Computed values

Crystal & Case & Method & Remark & Segregation energy from the film's middle (negative if favorable) [eV per Lu] \\
\hline
slab model of the tetragonal HfO2 (101) surface (P42/nmc, free-standing, 6 cation layers) & indexed to lattice parameters 3.6, 3.6 and 5.2 Å, clean slab, each 45 Å² surface cell containing 1 O vacancy and 2 Lu on second-cation-layer Hf sites & LDA on r2SCAN+rVV10 geometries & the same calculation in r2SCAN+rVV10 missed its lab check; the doped film is only metastable; includes the doped film's leaving its phase with the dopants in the middle & -0.245 \\